Computed values

| crystal | symmetry | case | method | remark | result |
|---|---|---|---|---|---|
| (111)-oriented triclinic CuGeF6 surface | P-1 | F termination above 2 F, from the bulk band edges | DFT-HSE06 | - | conduction band minimum below the vacuum level 5.45 eV |
| monoclinic rubidium tetrabromoaurate | P2_1/c | interstitial H atom | DFT-HSE06 | further charges may be stable | charge-state transition level (+1/0) referenced to the VBM 1.52 eV; donor ionization energy (+1/0) 0.92 eV; acceptor ionization energy (0/-1) 2.39 eV; charge-state transition level (0/-1) under the CBM 0.04 eV |
| chalcopyrite AgAlS2 | I-42d | (110) surface, ending in S over AgAl | DFT-r2SCAN | - | scalar surface stress ½ Tr f (positive if tensile) 0.5 N/m |
| Ca2MgWO6 | P21/c | La on Ca's site | r2SCAN with HSE06 band edges | further charges may be stable | charge-state transition level (+1/0) referenced to the VBM 3.95 eV; donor ionization energy (+1/0) 0.90 eV |
| (110)-oriented tetragonal V4Co5Sb5 surface | I-4 | a half layer of Sb termination above Co | DFT-r2SCAN | - | theoretical electronic band gap of the surface 0.31 eV |
| monoclinic Sr2NdTaO6 | P2_1/c | substitutional N impurity at the O site, site 4e at 0.37 0.27 0.56, in the growth that favours it most | r2SCAN with HSE06 band edges | - | defect formation energy E^f for a mid-gap Fermi level 1.78 eV |
| (111)-oriented cubic CuZnCr4Se8 surface | F-43m | Cr termination above Cu and, on the other side, Zn termination above 4 Se | DFT-r2SCAN | - | average surface energy of the two slab faces 0.77 J/m^2; mean surface stress (f_xx + f_yy)/2 (tension positive) -0.1 N/m |
| InSiTe3 | P-31m | Sb on Te's site | DFT-HSE06 | further charges may be stable | charge-state transition level (+1/-1) referenced to the VBM 0.32 eV; charge-state transition level (+1/-1) under the CBM 0.64 eV |